| compound | space group | system | theory | defect formation energy [eV] |
|---|---|---|---|---|
| rubidium tellurate (Rb$_2$TeO$_4$) | I4/mmm | neutral $\mathrm{Ar_{i}}$ center, 35-atom supercell, referenced to the pure elements | MACE-MPA-0 (machine-learned potential) | 1.40 |